Relaxed structures from a DFT study of a C vacancy near the interface of SiO2 on the polar faces of 4H-SiC (model 3)

They can include metastable forms and reference structures, such as a clean host or a free molecule. Learned potentials proposed many of the starting structures, and made any amorphous part.

A periodic cell (C90H8O62Si119, charge +1, net moment 1 μB), relaxed in r2SCAN:
279
Lattice="11.0972 0 0 -0.4268 11.089 0 -0.2774 0.1456 26.3739" pbc="T T T"
C 4.114 4.48 0.59
C 3.243 7.46 0.566
C 0.025 0.039 0.745
C 8.006 0.725 0.742
C 5.023 1.511 0.69
C 1.947 2.171 0.741
C 10.112 2.987 0.72
C 7.13 3.748 0.676
C 1.136 5.204 0.728
C 6.295 6.687 0.741
C 5.467 9.608 0.665
C 9.291 5.944 0.774
C 0.312 8.165 0.78
C 8.492 8.947 0.834
C 2.402 10.398 0.834
Si 3.707 2.74 1.218
Si 2.849 5.718 1.246
Si 9.764 1.242 1.277
Si 6.729 2.014 1.303
Si 0.713 3.483 1.323
Si 8.842 4.226 1.311
Si 5.837 4.96 1.29
Si 8.016 7.168 1.315
Si 4.971 7.902 1.267
Si 4.176 10.872 1.262
Si -0.116 6.444 1.352
Si 2.012 8.645 1.354
Si 10.213 9.439 1.397
Si 7.102 10.088 1.418
Si 1.616 0.533 1.61
C 9.754 1.308 3.197
C 6.745 2.024 3.189
C 3.726 2.752 3.152
C 0.75 3.503 3.218
C 8.857 4.241 3.206
C 5.856 4.97 3.182
C 2.874 5.72 3.162
C -0.104 6.465 3.237
C 8.02 7.205 3.198
C 4.966 7.91 3.164
C 2.025 8.666 3.244
C 4.211 10.868 3.182
C 10.14 9.438 3.275
C 1.627 0.539 3.401
Si 8.454 2.525 3.84
Si 5.43 3.254 3.82
Si 2.458 3.997 3.82
Si 7.569 5.463 3.832
Si 4.567 6.189 3.823
Si 6.676 8.367 3.753
Si 3.731 9.159 3.849
Si 6.314 0.344 3.861
Si 3.358 1.048 3.882
Si 0.338 1.808 3.909
Si 10.568 4.741 3.855
Si 1.606 6.94 3.861
Si 9.72 7.698 3.872
Si 0.761 9.891 3.943
Si 8.943 10.737 3.931
C 6.319 0.293 5.726
C 8.447 2.519 5.731
C 5.449 3.256 5.712
C 2.47 4.001 5.723
C 10.579 4.743 5.746
C 7.58 5.481 5.721
C 4.591 6.218 5.714
C 6.728 8.459 5.663
C 3.739 9.174 5.737
C 3.341 1.044 5.762
C 0.334 1.794 5.782
C 1.615 6.951 5.752
C 9.726 7.701 5.756
C 0.765 9.903 5.81
C 8.889 10.663 5.786
Si 5.87 4.987 6.348
Si 8.015 7.209 6.343
Si 5.016 7.943 6.347
Si 1.619 0.555 6.408
Si 9.729 1.307 6.4
Si 6.738 2.035 6.351
Si 3.748 2.775 6.37
Si 0.767 3.521 6.388
Si 8.872 4.253 6.358
Si 2.892 5.722 6.373
Si -0.089 6.466 6.387
Si 2.043 8.667 6.407
Si 10.159 9.412 6.422
Si 7.171 10.153 6.365
Si 4.173 10.888 6.378
C 6.728 2.018 8.224
C 3.741 2.773 8.246
C 8.877 4.253 8.233
C 5.869 4.987 8.227
C 8.014 7.213 8.228
C 5.023 7.938 8.236
C 7.165 10.14 8.243
C 1.614 0.556 8.294
C 9.726 1.287 8.263
C 0.769 3.518 8.271
C 2.89 5.726 8.259
C -0.084 6.479 8.272
C 2.043 8.677 8.291
C 10.153 9.421 8.302
C 4.174 10.892 8.253
Si 7.162 3.756 8.836
Si 10.999 0.06 8.937
Si 8.016 0.784 8.864
Si 5.01 1.538 8.872
Si 2.048 2.286 8.923
Si 10.155 3.011 8.882
Si 4.159 4.491 8.889
Si 1.187 5.243 8.916
Si 9.303 5.986 8.876
Si 6.314 6.715 8.862
Si 3.316 7.44 8.917
Si 8.45 8.917 8.921
Si 5.454 9.658 8.882
Si 2.466 10.403 8.918
Si 0.338 8.197 8.95
C 8.008 0.77 10.732
C 7.166 3.756 10.695
C 6.323 6.717 10.738
C -0.108 0.068 10.841
C 5 1.536 10.752
C 2.05 2.292 10.826
C 10.154 2.997 10.755
C 4.151 4.491 10.778
C 1.181 5.246 10.811
C 9.32 5.989 10.759
C 3.307 7.436 10.824
C 8.46 8.908 10.83
C 5.449 9.651 10.763
C 2.462 10.409 10.807
C 0.343 8.213 10.865
Si 6.727 2.023 11.287
Si 8.884 4.251 11.313
Si 5.879 4.988 11.309
Si 1.613 0.562 11.444
Si 9.672 1.296 11.432
Si 0.745 3.52 11.418
Si 8.027 7.162 11.439
Si 5.03 7.921 11.393
Si 7.16 10.14 11.392
Si 4.178 10.893 11.395
Si 3.766 2.782 11.472
Si 2.878 5.705 11.478
Si -0.082 6.482 11.468
Si 2.057 8.7 11.495
Si 10.155 9.44 11.52
C 6.722 2.004 13.095
C 8.909 4.262 13.132
C 5.862 4.994 13.124
C 1.613 0.595 13.323
C 0.714 3.525 13.295
C 5.034 7.888 13.264
C 7.145 10.116 13.264
C 4.198 10.889 13.275
C 9.618 1.306 13.354
C 3.798 2.787 13.449
C 2.871 5.683 13.434
C -0.058 6.493 13.385
C 8.032 7.117 13.364
C 2.087 8.728 13.426
C 10.16 9.466 13.48
Si 6.33 0.34 13.78
Si 0.246 1.801 13.848
Si 3.368 1.03 13.923
Si 8.289 2.661 13.864
Si 5.654 3.308 13.894
Si 10.516 4.765 13.892
Si 7.541 5.273 13.886
Si 4.638 6.145 13.869
Si 6.745 8.358 13.851
Si 2.394 3.921 14.047
Si 1.656 7.003 14.037
Si 9.72 7.69 14.021
Si 3.86 9.167 13.967
Si 8.783 10.667 14.006
Si 0.813 9.999 14.072
C 7.169 3.737 15.112
O 6.455 0.565 15.395
O 3.431 0.845 15.544
O 0.098 1.87 15.459
O 10.204 4.825 15.519
O 4.859 5.941 15.479
H 9.705 7.657 15.503
O 6.705 8.255 15.475
O 4.229 9.15 15.597
O 8.461 10.683 15.638
O 2.056 3.641 15.678
O 1.781 7.204 15.672
O 1.02 10.247 15.715
H 7.174 3.731 16.198
Si 1.021 2.65 16.529
Si 5.548 8.748 16.501
Si 7.114 11.106 16.464
Si 2.407 0.168 16.599
Si 10.508 4.88 17.107
Si 4.708 6.046 17.078
Si 1.863 6.755 17.227
O 1.714 1.448 17.342
O 6.299 9.954 17.285
O 7.919 1.197 17.482
O 0.009 3.431 17.519
O 0.579 5.882 17.49
O 3.172 5.863 17.487
O 5.202 7.536 17.512
O 5.513 4.866 17.809
O 2.73 10.522 17.812
O 9.316 5.479 18.031
O 1.83 7.851 18.414
Si 7.604 1.664 18.975
O 7.034 3.173 19.017
Si 5.722 4.098 19.213
O 10.505 7.635 19.425
Si 2.585 10.518 19.426
Si 9.622 6.257 19.45
O 4.463 3.166 19.628
O 6.538 0.671 19.705
Si 0.907 8.21 19.71
O 8.993 1.618 19.811
O 1.159 9.819 19.838
O 3.838 9.605 19.924
O 8.176 6.663 20.028
O 3.068 0.925 20.061
O 5.977 5.206 20.362
O 10.415 5.157 20.362
O 5.884 7.863 20.53
Si 3.844 2.169 20.756
Si 6.771 6.542 20.803
Si 4.777 8.926 21.05
O 1.356 7.603 21.158
Si 6.274 0.594 21.314
Si 9.036 1.7 21.417
O 5.021 1.54 21.68
O 2.909 3.03 21.749
Si 10.353 4.495 21.832
O 5.574 10.153 21.774
O 9.396 3.196 21.873
O 10.106 0.663 22.036
O 7.591 1.232 22.015
O 2.799 5.68 22.088
O 3.809 8.118 22.057
Si 2.464 7.256 22.282
O 7.108 6.378 22.388
O 0.689 4.133 22.457
Si 2.292 4.236 22.615
O 9.661 5.588 22.787
O 8.718 9.619 23.28
Si 8.261 5.983 23.438
Si 9.48 11.041 23.46
O 1.997 7.567 23.847
O -0.142 10.989 24.12
O 2.712 4.167 24.201
O 8.637 7.256 24.355
Si 8.026 8.72 24.431
O 9.024 0.794 24.519
O 7.798 4.859 24.482
O 6.418 8.586 24.511
O 5.293 4.122 24.605
O 7.134 2.382 24.731
O 3.928 9.099 24.686
O 5.944 11.076 24.683
O 4.077 6.393 24.753
Si 3.145 7.706 25.028
Si 3.92 4.806 25.089
Si 7.582 0.936 25.232
Si 6.767 3.856 25.194
Si 5.36 9.645 25.175
Si 0.813 0.383 25.554
O 1.346 1.958 25.696
O 8.463 9.447 25.814
O 1.741 10.547 25.784
H 4.761 1.647 25.964
H 9.87 3.161 25.995
H 0.806 5.346 26.003
H 6.035 6.827 26.019
H 9.056 6.097 26.06
H 0.029 8.331 26.056

A periodic cell (C90H8O62Si119, charge +1, net moment 1 μB), relaxed in r2SCAN:
279
Lattice="11.0972 0 0 -0.4268 11.089 0 -0.2774 0.1456 26.3739" pbc="T T T"
C 4.11 4.512 0.589
C 3.254 7.498 0.582
C 0.01 0.061 0.734
C 8.003 0.831 0.652
C 5.008 1.542 0.673
C 1.939 2.193 0.737
C 10.11 3.02 0.723
C 7.119 3.796 0.652
C 1.139 5.229 0.735
C 5.463 9.663 0.654
C 9.276 5.991 0.792
C 6.295 6.73 0.751
C 0.302 8.183 0.779
C 2.38 10.418 0.816
C 8.446 9.03 0.901
Si 3.697 2.768 1.212
Si 4.145 10.901 1.242
Si 9.746 1.266 1.253
Si 6.715 2.069 1.271
Si 0.709 3.504 1.321
Si 8.832 4.257 1.305
Si 5.833 4.999 1.285
Si 2.853 5.749 1.251
Si 8.002 7.221 1.349
Si 4.995 7.957 1.28
Si -0.119 6.463 1.357
Si 2.007 8.665 1.359
Si 10.206 9.46 1.395
Si 7.053 10.29 1.403
Si 1.601 0.553 1.601
C 3.714 2.764 3.145
C 9.686 1.231 3.187
C 6.721 2.047 3.161
C 0.734 3.485 3.216
C 8.854 4.227 3.202
C 5.857 4.987 3.18
C 2.889 5.736 3.166
C -0.092 6.448 3.242
C 8.033 7.204 3.23
C 5.042 7.975 3.187
C 2.043 8.659 3.247
C 4.138 10.885 3.157
C 10.193 9.399 3.275
C 1.604 0.537 3.394
Si 6.275 0.316 3.715
Si 8.43 2.503 3.827
Si 5.42 3.263 3.808
Si 2.453 3.999 3.818
Si 7.574 5.453 3.838
Si 4.59 6.217 3.828
Si 3.332 1.057 3.872
Si 0.304 1.778 3.902
Si 10.564 4.726 3.854
Si 1.614 6.938 3.866
Si 9.745 7.673 3.885
Si 6.759 8.359 3.908
Si 3.742 9.17 3.85
Si 0.786 9.88 3.945
Si 8.962 10.608 3.933
C 6.333 0.26 5.648
C 8.445 2.502 5.719
C 5.446 3.245 5.702
C 2.466 3.992 5.72
C 10.577 4.729 5.746
C 7.583 5.463 5.728
C 4.592 6.209 5.719
C 3.745 9.162 5.74
C 3.337 1.037 5.753
C 0.324 1.777 5.776
C 1.617 6.942 5.756
C 9.729 7.682 5.769
C 6.731 8.409 5.759
C 0.77 9.891 5.812
C 8.887 10.632 5.781
Si 6.734 2.006 6.318
Si 5.87 4.973 6.349
Si 1.619 0.544 6.405
Si 9.722 1.287 6.39
Si 3.746 2.766 6.364
Si 0.763 3.506 6.383
Si 8.872 4.232 6.357
Si 2.891 5.711 6.374
Si -0.085 6.45 6.393
Si 8.027 7.177 6.383
Si 5.008 7.923 6.378
Si 2.048 8.657 6.411
Si 10.164 9.391 6.429
Si 7.165 10.137 6.368
Si 4.185 10.88 6.351
C 6.726 1.999 8.204
C 3.74 2.763 8.241
C 8.878 4.236 8.232
C 5.868 4.974 8.228
C 7.162 10.132 8.246
C 4.179 10.883 8.237
C 1.613 0.545 8.29
C 9.723 1.27 8.256
C 0.768 3.503 8.268
C 2.89 5.714 8.26
C -0.083 6.464 8.278
C 8.022 7.191 8.254
C 5.016 7.923 8.256
C 2.044 8.664 8.293
C 10.154 9.407 8.305
Si 7.161 3.739 8.828
Si 10.998 0.048 8.935
Si 8.013 0.773 8.861
Si 5.011 1.526 8.863
Si 2.048 2.274 8.92
Si 10.154 2.995 8.879
Si 4.158 4.478 8.889
Si 1.188 5.228 8.917
Si 9.308 5.966 8.889
Si 6.314 6.7 8.873
Si 3.312 7.427 8.927
Si 8.45 8.905 8.926
Si 5.451 9.648 8.883
Si 2.469 10.393 8.911
Si 0.339 8.184 8.954
C 8.007 0.761 10.73
C 5 1.526 10.745
C 7.165 3.743 10.69
C 6.322 6.706 10.746
C 2.05 2.281 10.823
C 10.153 2.985 10.753
C 4.15 4.481 10.778
C 1.181 5.234 10.812
C 9.322 5.975 10.768
C 3.304 7.425 10.831
C 8.459 8.898 10.834
C 5.448 9.642 10.764
C 2.463 10.4 10.803
C -0.536 11.146 10.84
C 0.342 8.202 10.867
Si 6.725 2.013 11.285
Si 8.883 4.237 11.315
Si 5.878 4.976 11.311
Si 1.612 0.553 11.442
Si 9.671 1.285 11.431
Si 0.744 3.509 11.418
Si 8.027 7.151 11.444
Si 5.028 7.911 11.397
Si 7.158 10.131 11.393
Si 4.177 10.885 11.392
Si 3.766 2.771 11.469
Si 2.877 5.694 11.482
Si -0.081 6.47 11.472
Si 2.056 8.691 11.496
Si 10.154 9.431 11.523
C 6.72 1.996 13.092
C 8.908 4.251 13.134
C 5.86 4.984 13.126
C 1.611 0.586 13.322
C 0.713 3.516 13.294
C 5.033 7.88 13.268
C 7.144 10.109 13.265
C 4.195 10.883 13.273
C 9.617 1.297 13.353
C 3.796 2.779 13.446
C 2.87 5.675 13.438
C -0.058 6.484 13.388
C 8.031 7.108 13.369
C 2.086 8.722 13.427
C 10.158 9.458 13.483
Si 6.327 0.333 13.778
Si 0.243 1.794 13.848
Si 3.365 1.023 13.92
Si 8.287 2.651 13.864
Si 5.652 3.298 13.894
Si 10.515 4.756 13.893
Si 7.54 5.262 13.889
Si 4.637 6.138 13.872
Si 6.743 8.352 13.854
Si 2.392 3.913 14.047
Si 1.656 6.996 14.04
Si 9.72 7.681 14.025
Si 3.858 9.162 13.967
Si 8.781 10.661 14.007
Si 0.812 9.992 14.073
C 7.166 3.725 15.113
O 6.45 0.561 15.392
O 3.429 0.845 15.542
O 0.093 1.868 15.459
O 10.202 4.821 15.521
O 4.859 5.939 15.483
H 9.706 7.648 15.507
O 6.703 8.255 15.479
O 4.227 9.153 15.597
O 8.458 10.684 15.64
O 2.054 3.637 15.678
O 1.782 7.204 15.673
O 1.021 10.243 15.717
H 7.171 3.719 16.199
Si 1.017 2.649 16.528
Si 5.546 8.753 16.502
Si 7.11 11.11 16.463
Si 2.406 0.168 16.599
Si 10.507 4.883 17.109
Si 4.705 6.053 17.081
Si 1.862 6.759 17.23
O 1.709 1.446 17.34
O 6.297 9.958 17.287
O 7.909 1.208 17.475
O 0.009 3.434 17.52
O 0.576 5.887 17.492
O 3.169 5.865 17.489
O 5.194 7.544 17.513
O 5.515 4.883 17.82
O 2.735 10.532 17.814
O 9.316 5.485 18.032
O 1.831 7.857 18.417
Si 7.597 1.68 18.968
O 7.028 3.188 19.018
Si 5.722 4.116 19.225
Si 9.618 6.275 19.446
O 10.505 7.65 19.42
Si 2.579 10.54 19.427
O 4.459 3.19 19.641
O 6.531 0.686 19.699
Si 0.906 8.227 19.709
O 8.989 1.643 19.799
O 1.152 9.838 19.828
O 3.829 9.629 19.934
O 8.17 6.691 20.011
O 3.057 0.949 20.06
O 5.988 5.221 20.378
O 10.404 5.181 20.369
O 5.871 7.88 20.517
Si 3.837 2.188 20.764
Si 6.772 6.57 20.799
Si 4.772 8.944 21.052
O 1.353 7.632 21.163
Si 6.27 0.61 21.308
Si 9.032 1.724 21.404
O 5.013 1.549 21.68
O 2.908 3.052 21.762
Si 10.343 4.519 21.839
O 5.579 10.168 21.77
O 9.389 3.218 21.872
O 10.102 0.678 22.01
O 7.588 1.253 22.002
O 2.787 5.706 22.095
O 3.808 8.138 22.063
Si 2.458 7.284 22.289
O 7.123 6.438 22.384
O 0.681 4.152 22.458
Si 2.283 4.261 22.621
O 9.661 5.617 22.798
O 8.701 9.662 23.308
Si 8.267 6.045 23.443
Si 9.475 11.08 23.445
O 1.993 7.603 23.855
O -0.15 11.023 24.105
O 2.695 4.203 24.21
O 8.646 7.315 24.367
O 9.023 0.863 24.481
O 7.784 4.933 24.49
O 6.4 8.619 24.5
Si 8.007 8.767 24.46
O 5.277 4.175 24.587
O 7.114 2.452 24.65
O 3.917 9.146 24.686
O 5.939 11.122 24.651
O 4.069 6.434 24.758
Si 3.143 7.75 25.035
Si 3.907 4.848 25.089
Si 7.569 1.014 25.167
Si 6.754 3.91 25.168
Si 5.355 9.694 25.163
Si 0.8 0.398 25.545
O 1.347 1.968 25.694
O 1.71 10.54 25.771
H 4.736 1.676 25.947
O 8.384 9.505 25.86
H 9.867 3.176 25.997
H 0.813 5.365 26.009
H 6.049 6.873 26.03
H 9.031 6.152 26.078
H 0.031 8.334 26.054

A periodic cell (C90H8O62Si119, charge +2), relaxed in r2SCAN:
279
Lattice="11.0972 0 0 -0.4268 11.089 0 -0.2774 0.1456 26.3739" pbc="T T T"
C 4.122 4.49 0.582
C 3.27 7.476 0.572
C 0.038 0.046 0.723
C 8.03 0.784 0.675
C 5.027 1.52 0.672
C 1.956 2.177 0.726
C 10.127 3.006 0.703
C 7.134 3.762 0.656
C 1.152 5.214 0.72
C 6.307 6.7 0.738
C 5.504 9.637 0.684
C 9.295 5.961 0.774
C 0.331 8.164 0.763
C 8.508 8.966 0.833
C 2.411 10.402 0.816
Si 9.783 1.258 1.236
Si 3.712 2.751 1.204
Si 2.864 5.729 1.24
Si 4.176 10.886 1.248
Si 6.729 2.035 1.272
Si 0.726 3.493 1.307
Si 8.846 4.235 1.294
Si 5.842 4.969 1.276
Si -0.105 6.447 1.341
Si 8.02 7.184 1.311
Si 5 7.919 1.267
Si 2.028 8.648 1.346
Si 7.155 10.191 1.318
Si 10.24 9.442 1.367
Si 1.626 0.539 1.591
C 3.722 2.752 3.141
C 9.724 1.272 3.168
C 6.738 2.008 3.167
C 0.745 3.491 3.204
C 8.857 4.23 3.192
C 5.86 4.969 3.173
C 2.882 5.722 3.156
C -0.099 6.452 3.228
C 8.022 7.221 3.2
C 5.003 7.936 3.171
C 2.037 8.654 3.237
C 4.17 10.868 3.166
C 10.176 9.409 3.251
C 1.617 0.533 3.385
Si 6.23 0.353 3.84
Si 8.441 2.512 3.83
Si 5.423 3.251 3.811
Si 2.457 3.993 3.815
Si 10.568 4.729 3.849
Si 7.571 5.447 3.831
Si 4.572 6.184 3.826
Si 3.338 1.053 3.877
Si 0.334 1.797 3.899
Si 1.609 6.931 3.861
Si 9.736 7.678 3.874
Si 6.678 8.28 3.877
Si 3.73 9.156 3.855
Si 0.789 9.88 3.938
Si 9.041 10.692 3.906
C 6.314 0.275 5.699
C 8.441 2.506 5.715
C 5.445 3.245 5.7
C 2.465 3.989 5.714
C 10.576 4.73 5.737
C 7.579 5.468 5.716
C 4.588 6.206 5.712
C 1.613 6.94 5.747
C 6.723 8.424 5.714
C 3.737 9.162 5.737
C 8.868 10.638 5.737
C 3.333 1.035 5.753
C 0.324 1.778 5.768
C 9.725 7.683 5.753
C 0.762 9.891 5.801
Si 6.732 2.024 6.343
Si 5.867 4.974 6.349
Si 1.614 0.544 6.407
Si 9.718 1.297 6.385
Si 3.743 2.765 6.368
Si 0.763 3.508 6.384
Si 8.871 4.239 6.356
Si 2.886 5.708 6.375
Si -0.087 6.449 6.389
Si 8.025 7.181 6.369
Si 4.995 7.923 6.373
Si 2.038 8.654 6.411
Si 10.158 9.389 6.416
Si 7.158 10.14 6.366
Si 4.163 10.877 6.377
C 9.719 1.268 8.244
C 6.723 2.004 8.211
C 3.737 2.762 8.238
C 8.874 4.238 8.225
C 5.865 4.974 8.222
C 8.014 7.195 8.236
C 5.015 7.923 8.244
C 7.161 10.13 8.233
C 4.17 10.882 8.245
C 1.609 0.544 8.286
C 0.765 3.504 8.262
C 2.886 5.713 8.255
C -0.088 6.465 8.268
C 2.038 8.665 8.287
C 10.146 9.411 8.289
Si 7.158 3.743 8.833
Si 10.994 0.048 8.933
Si 8.011 0.773 8.861
Si 5.005 1.528 8.87
Si 2.044 2.274 8.922
Si 10.151 2.996 8.876
Si 4.154 4.479 8.89
Si 1.184 5.229 8.916
Si 9.303 5.968 8.883
Si 6.31 6.699 8.869
Si 3.307 7.426 8.925
Si 0.333 8.184 8.949
Si 8.447 8.905 8.922
Si 5.447 9.647 8.883
Si 2.461 10.392 8.917
C 8.004 0.759 10.723
C 4.996 1.526 10.745
C 10.149 2.983 10.745
C 7.162 3.744 10.688
C 6.319 6.705 10.738
C 2.046 2.28 10.819
C 4.147 4.48 10.774
C 1.177 5.234 10.806
C 9.318 5.975 10.759
C 3.301 7.424 10.824
C 8.456 8.897 10.824
C 5.445 9.641 10.758
C 2.458 10.398 10.801
C -0.539 11.145 10.832
C 0.337 8.202 10.858
Si 6.723 2.012 11.285
Si 8.88 4.237 11.312
Si 5.875 4.976 11.31
Si 1.608 0.552 11.442
Si 9.668 1.284 11.43
Si 0.741 3.508 11.416
Si 8.024 7.15 11.441
Si 5.025 7.91 11.395
Si 7.155 10.129 11.391
Si 4.174 10.883 11.393
Si 3.762 2.771 11.472
Si 2.874 5.693 11.481
Si -0.085 6.47 11.469
Si 2.052 8.69 11.495
Si 10.151 9.43 11.52
C 6.718 1.993 13.089
C 8.906 4.25 13.128
C 5.858 4.983 13.121
C 1.608 0.585 13.318
C 9.614 1.295 13.347
C 0.71 3.514 13.289
C 5.029 7.878 13.261
C 7.142 10.106 13.258
C 4.193 10.88 13.269
C 3.794 2.777 13.443
C 2.867 5.673 13.432
C -0.061 6.483 13.381
C 8.028 7.107 13.361
C 2.083 8.719 13.422
C 10.156 9.456 13.474
Si 6.326 0.33 13.775
Si 0.241 1.791 13.845
Si 6.74 8.349 13.85
Si 3.363 1.02 13.92
Si 8.285 2.65 13.861
Si 5.65 3.296 13.892
Si 10.513 4.755 13.891
Si 7.538 5.261 13.885
Si 4.635 6.135 13.87
Si 2.389 3.91 14.046
Si 1.653 6.993 14.038
Si 9.717 7.68 14.02
Si 3.856 9.159 13.965
Si 8.78 10.657 14.002
Si 0.81 9.99 14.071
C 7.165 3.724 15.108
O 6.452 0.556 15.387
O 3.427 0.84 15.539
O 0.09 1.864 15.455
O 10.2 4.821 15.515
O 4.86 5.934 15.477
H 9.702 7.648 15.501
O 6.7 8.25 15.472
O 4.225 9.147 15.592
O 8.458 10.673 15.631
O 2.05 3.632 15.673
O 1.779 7.198 15.668
O 1.019 10.24 15.712
H 7.171 3.718 16.194
Si 1.013 2.643 16.527
Si 5.544 8.747 16.5
Si 7.112 11.101 16.459
Si 2.405 0.163 16.598
Si 10.506 4.879 17.104
Si 4.707 6.044 17.078
Si 1.864 6.75 17.226
O 1.707 1.441 17.337
O 6.296 9.952 17.281
O 7.921 1.199 17.466
O 0.003 3.428 17.514
O 0.577 5.879 17.488
O 3.17 5.855 17.48
O 5.194 7.536 17.509
O 5.519 4.873 17.811
O 2.735 10.524 17.811
O 9.314 5.484 18.025
O 1.836 7.848 18.413
Si 7.61 1.669 18.959
O 7.041 3.177 19.007
Si 5.732 4.102 19.213
Si 9.624 6.267 19.44
O 10.512 7.642 19.42
Si 2.588 10.527 19.424
O 4.472 3.172 19.63
O 6.55 0.672 19.694
Si 0.912 8.216 19.705
O 9.002 1.628 19.789
O 1.163 9.825 19.834
O 3.841 9.615 19.926
O 8.18 6.68 20.017
O 3.072 0.933 20.063
O 5.995 5.203 20.369
O 10.413 5.168 20.357
O 5.876 7.861 20.522
Si 3.857 2.173 20.756
Si 6.777 6.551 20.792
Si 4.782 8.934 21.046
O 1.362 7.614 21.159
Si 6.288 0.594 21.301
Si 9.049 1.707 21.392
O 5.037 1.539 21.675
O 2.934 3.039 21.76
Si 10.36 4.498 21.82
O 5.591 10.154 21.77
O 9.404 3.198 21.865
O 10.13 0.672 22.005
O 7.612 1.224 22.003
O 2.809 5.696 22.097
O 3.816 8.139 22.07
Si 2.472 7.273 22.278
O 0.699 4.136 22.441
O 7.126 6.407 22.382
Si 2.299 4.247 22.606
O 9.675 5.582 22.794
O 8.728 9.638 23.268
Si 8.278 6.007 23.424
Si 9.502 11.056 23.425
O 2.013 7.588 23.854
O -0.126 10.994 24.099
O 2.704 4.188 24.203
O 8.669 7.278 24.346
Si 8.049 8.734 24.417
O 9.049 0.817 24.488
O 7.792 4.911 24.493
O 6.441 8.602 24.517
O 5.288 4.131 24.593
O 7.15 2.423 24.674
O 3.947 9.124 24.713
O 5.958 11.1 24.668
O 4.097 6.41 24.757
Si 3.163 7.722 25.023
Si 3.919 4.821 25.076
Si 7.599 0.981 25.164
Si 6.768 3.885 25.167
Si 5.387 9.667 25.164
Si 0.829 0.387 25.528
O 1.362 1.961 25.684
O 8.482 9.461 25.809
O 1.748 10.541 25.771
H 4.755 1.652 25.946
H 9.884 3.179 25.978
H 0.824 5.353 25.994
H 6.047 6.841 26.016
H 0.058 8.318 26.038
H 9.048 6.121 26.059
